{"formula": "zinc-blende InSb", "sg": "F-43m", "case": "interstitial F", "xc": "HSE06", "nearest-neighbour F–Sb distance, charge state +1 [angstrom]": 2.06, "nearest-neighbour F–In distance, charge state -1 [angstrom]": 2.42}
{"formula": "cleavage by aqueous H3PO4 of the Hf–N bond in a Hf(OH)3-NHHf(OH)3 cluster modeling the oxidized surface of hafnium nitride", "case": "3 additional explicit H₂O, etchant at 1 mol L⁻¹, path starting with binding of the new group at the metal center", "xc": "r2SCAN-D4/SMD//B3LYP-D4", "remark": "this method missed its lab check; rough, as its top isn't a saddle; the metal has fewer neighbors than in many solids, so may react far more easily than its film; the metal may hold too few waters; ωB97M-V's barriers on metals are below measured ones; forms with a further bridge, which can be much lower, were left out", "activation free energy at 25 °C (largest rise from the reactants or any earlier minimum) [kJ mol⁻¹]": 65.5, "per-bond log10 TST rate (rate in s⁻¹) for 1 M etchant at T = 25 °C": 1.3}
{"formula": "free-standing (001) slab of tetragonal (P42/nmc) HfO2 with 6 cation layers", "case": "indexed with a = 3.6 Å, b = 3.6 Å, c = 5.2 Å, coverage of 2 H2O per 25 Å² on each surface", "xc": "LDA on r2SCAN+rVV10 geometries", "remark": "not checked against measurements", "energy of the uncleaved crystal above the bulk monoclinic phase (space group P21/c) [meV per cation]": 114.6}
{"formula": "an isolated pair of neutral As and Nb atoms", "case": "lowest electronic state found, relative to the separate atoms", "xc": "scalar-relativistic Hartree-Fock", "remark": "not checked against measurements", "interatomic potential at 0.3 Å [eV]": 8580.5, "interatomic potential at 0.35 Å [eV]": 5781.2, "interatomic potential at 0.4 Å [eV]": 3999.3, "interatomic potential at 0.45 Å [eV]": 2880.7, "interatomic potential at 0.5 Å [eV]": 2135.8, "interatomic potential at 0.6 Å [eV]": 1128.6}
{"formula": "fcc Cu(111) under a thin melt-quenched SiC layer", "case": "layer of 43 atoms per nm², mean of 2 samples, 89 Å² surface cell", "xc": "LAK + Boltzmann transport", "remark": "the same calculation in r2SCAN missed its lab check; a learned potential made the layer", "1 - p (0 for a specular surface)": 1.059, "dρ/d(1/t) per surface in the thick-film limit [μΩ cm nm]": 12.44}
{"formula": "the aqueous conversion of [Cr(HPO4)(H2O)5]⁺ (octahedral, quartet, ligand bound by 1 phosphoryl O, protonated at phosphoryl O) to [Cr(H2PO4)(OH)(H2O)4]⁺ (octahedral, quartet, ligand bound by 1 phosphoryl O, protonated at phosphoryl O ×2)", "case": "balanced by liquid water; ligand, in any protonation state: phosphate", "xc": "r2SCAN-D4/SMD//B3LYP-D4 with no outer waters", "remark": "not checked against measurements", "ΔG°(25 °C) [kJ mol⁻¹]": -2.5}
{"formula": "Ru(dmpd)2 adsorbed on Ru(0001) precovered with 5.0 H per nm²", "case": "1.59 nm² cell, dmpd: 2,4-dimethylpentadienyl", "xc": "r2SCAN+rVV10//rev-vdW-DF2", "remark": "the same calculation in rev-vdW-DF2 missed its lab check on clean surfaces; the search may have missed a lower arrangement of the layer", "adsorption energy E_ads (negative = bound) [eV]": -1.22, "adsorption energy relative to that on the clean surface (positive = destabilized) [eV]": 0.31}
{"formula": "gas-phase dissociation Ru(PhEt)(chd)⁺ → Ru(PhEt) + chd⁺", "case": "PhEt: ethylbenzene, chd: 1,3-cyclohexadiene", "xc": "ωB97M-V//ωB97X-D3(BJ)", "remark": "not checked against measurements; the double hybrid and the other functionals disagree", "dissociation energy D_0 [eV]": 5.34}
{"formula": "reactant-side complex on the gas-phase pathway from WCl5 + Si(OH)(OSiH3)3 to W(OSi(OSiH3)3)Cl4 + HCl", "case": "doublet; second reactant: a molecular model of a lone silanol; surface modeled: silica", "xc": "PW6B95-D3(BJ)//ωB97X-D3(BJ)", "remark": "not checked against measurements; strong spin-orbit coupling is left out", "enthalpy at 298 K with respect to the infinitely separated reactants [kJ mol⁻¹]": -92.1}
{"formula": "bare, unpassivated amorphous InGaZnO4", "case": "surface Zn atom (bonded to 3 O, and to C of the adsorbate; 1.6 Å below the adsorbate-free surface's top heavy atom) beside intact adsorbed InEt3, θ = 0.86 nm⁻²", "xc": "r2SCAN on r2SCAN+rVV10 geometries", "remark": "one small patch, and a learned potential made the glass; at best metastable, as a reacted form is lower", "initial-state Bader charge of Zn (no core hole) [e]": 1.24, "Bader charge of Zn with the core hole (hole charge included) [e]": 1.75}
{"formula": "O vacancy holding two H in amorphous Ga-Zn oxide (Ga:Zn = 2:1)", "case": "averaged across sites", "xc": "HISS + transition-state theory with r2SCAN prefactors", "remark": "a learned potential made the glass; not checked against measurements", "log10 of the lowest-barrier reaction rate (per second) from two H on metals to H2 at 100 °C in charge state 0": -7.5, "log10 of the lowest-barrier reaction rate (per second) from two H on metals to H2 at 250 °C in charge state 0": -1.6, "log10 of the lowest-barrier reaction rate (per second) from two H on metals to H2 at 400 °C in charge state 0": 1.7}
{"formula": "a-Al2O3 with a surface OH coverage of 7.2 per nm²", "case": "reaction Ru(chd)(CO)3 → Ru(chd)(CO)2* + CO (Ru(chd)(CO)3 = tricarbonyl(1,3-cyclohexadiene)ruthenium), 1.11 nm² surface unit cell", "xc": "ωB97M-V//r2SCAN+rVV10", "remark": "r2SCAN+rVV10 missed its lab check on barriers; one patch of a glass that a learned potential made; other bonds change too; the slab has a lower form", "ETS − EIS, with the adsorbed state as initial state (IS) [eV]": 1.56, "transition-state level, with the zero of energy at the separated reactants [eV]": 0.59}
{"formula": "the reactant complex of the gas-phase abstraction Ru(CH2CHCHCH2)(PhEt) + OH → Ru(cyclo[C(CH2CH2)CHCHCHCHCH])(CH2CHCHCH2) + H2O", "case": "doublet; PhEt: ethylbenzene", "xc": "ωB97M-V//ωB97X-D3(BJ)", "remark": "not checked against measurements", "enthalpy at 298 K with respect to the infinitely separated reactants [kJ mol⁻¹]": -137.9}
{"formula": "bare W(110)", "case": "ordered monolayer of the thiol C2H6S (R-SH → RS* + ½ H2, R = ethyl), 4.04 molecules per nm², 2 per cell", "xc": "r2SCAN+rVV10 on rev-vdW-DF2 geometries", "remark": "not checked against measurements", "energy change per molecule on reaction of the gas with the uncoated surface (negative if energy is released) [eV]": -2.70, "work function of the surface without the monolayer [eV]": 5.02}
{"formula": "gas-phase bond fission of NH2F yielding NHF + H", "xc": "CCSD(T)//ωB97X-D3(BJ)", "remark": "not checked against measurements", "BDE at 0 K [eV]": 3.82}
{"formula": "amorphous InGaZnO_x (In/Ga/Zn molar ratio 2/1/1)", "case": "O atom (bonded to 2 In and 2 Zn at 1.98 to 2.15 Å), quenched sample no. 2, free of defects", "xc": "r²SCAN", "remark": "such values missed their lab check; a learned potential made the glass", "NQCC C_Q for ¹⁷O [MHz]": -1.42, "asymmetry parameter η of the electric field gradient tensor": 0.14}
{"formula": "Hf(MeCp)2Me(OMe) adsorbed on Si(100)-(2×1), with one Cl on each dimer atom", "case": "coverage 0.42 × 10¹⁴ cm⁻², molecular state", "xc": "rev-vdW-DF2//r2SCAN+rVV10", "remark": "not checked against measurements; at best metastable, as a reacted form is lower in r2SCAN+rVV10", "adsorption energy (negative if bound) [eV]": -0.53}
{"formula": "OH-terminated amorphous SiO2 (4.1 OH nm⁻²)", "case": "band of the Si-O stretch of O bonded to Hf and Si (mixed with the antisymmetric Hf-O stretch of O bonded to Hf and Si; Si-O stretch of OH bonded to Si; the lower in wavenumber of 2 such; one mode per cell) at the reacting site after the step O-H* + O-HfCl3* → (O)2HfCl2* + HCl (earlier: HfCl4 binds at O-H and loses Cl as HCl), 1.5 nm² supercell", "xc": "rev-vdW-DF2", "remark": "such values missed their lab check in r2SCAN+rVV10; one small patch, and a learned potential made the glass; the product may have lower forms", "vibrational frequency in the harmonic approximation [cm^-1]": 954}
{"formula": "Si28B6P4O75 glass (a borophosphosilicate with Si, B and P in the atomic proportions 14:3:2)", "case": "reaction Si-O + H2 → Si-H + H-O of one molecule with one Si-O bond, one bond selected for low ETS, r = 1.61 Å, CN(attacked Si) = 4 O, CN(leaving O) = 2 Si, θ(Si–O–Si) = 149°", "xc": "r2SCAN+rVV10", "remark": "the glass is a bond-switching model", "theoretical E_LUMO − E_HOMO at Γ for the starting cell without the molecule [eV]": 5.61, "theoretical zone-center band gap of the supercell with the intact molecule next to the reaction site [eV]": 5.65, "theoretical zone-center band gap of the transition-state supercell [eV]": 4.87, "theoretical Eg(Γ) of the product cell [eV]": 5.68}
{"formula": "amorphous gallium-zinc oxide (1:5 Ga:Zn)", "case": "O atom (neighbours Zn at 1.95 Å (which has 4 O), Zn at 1.95 Å (4 O), Ga at 2.08 Å (4 O), Zn at 2.11 Å (5 O); 3.87 Å from the defect) at an O vacancy holding one H (charge -1; as H on metal; the missing O was bonded to 1 Ga and 3 Zn; nearest metals Zn at 1.4 Å, Zn at 1.9 Å, Zn at 2.0 Å, Ga at 2.3 Å and Zn at 3.3 Å)", "xc": "r2SCAN ΔSCF", "remark": "not checked against measurements; a learned potential made the glass; it may ionize in a larger cell; metals trap two of the electrons, and in HSE06 such forms are almost never as stable as charge +1; without the cell's charged background, about 0.2 eV higher per unit of positive charge", "core-electron binding energy shift ΔCEBE of O 1s from the O mean in the defect-free film [eV]": -1.14}
{"formula": "gas-phase oxidative addition Rh(MeCp) + HI → RhH(MeCp)I", "xc": "ωB97X-D3(BJ)", "ΔS‡(298 K, 1 bar) from separated reactants on the triplet surface [J/(mol K)]": -121.7, "zero-point correction to the triplet barrier height measured from the separated reactants [kJ mol⁻¹]": 1.4}
{"formula": "vitreous Nb2O5", "case": "one Ne atom", "xc": "r2SCAN on r2SCAN+rVV10 geometries", "remark": "not checked against measurements; a learned potential made the glass; in some cells the top is approximate, as no saddle converged", "activation energy for permeation, from the gas phase to the top of the easiest path through the glass (median of 5 cells) [eV]": 0.95, "median diffusion barrier over 5 cells (highest point on the lowest-barrier path through the glass, relative to the lowest-energy site) [eV]": 1.01}
{"formula": "Σ3 (111)[1-10] symmetric tilt grain boundary in bcc Ta", "xc": "r²SCAN", "remark": "a lower structure may exist; may depend on the cell's size", "d_min(Ta-Ta) [angstrom]": 2.60}
{"formula": "amorphous indium-gallium oxide (3:1 In:Ga)", "case": "In atom (bonded to 6 O at 2.07 to 2.52 Å), quenched sample no. 2, free of defects", "xc": "r²SCAN", "remark": "such values missed their lab check, which had only other elements; a learned potential made the glass; the sign means little, as η is near 1", "¹¹⁵In C_Q [MHz]": -287, "asymmetry parameter η of the electric field gradient tensor": 0.97}